Simulation summary

formula & case & functional & CN_eff(La) & average bond distance of La to its bonded neighbors [Å] & CN_eff(Zr) & average bond distance of Zr to its bonded neighbors [Å] & CN_eff(Y) & average bond distance of Y to its bonded neighbors [Å] \\
\hline
tetragonal ZrO$_{2}$ (P42/nmc) whose cation sites are 6.25% La and 6.25% Y and whose O sites are 3.12% vacant for charge compensation & stress-free, Zr$_{28}$La$_{2}$Y$_{2}$O$_{62}$ SQS supercell, one configuration & r2SCAN+rVV10 & 7.8 & 2.438 & 6.8 & 2.158 & 7.2 & 2.322 \\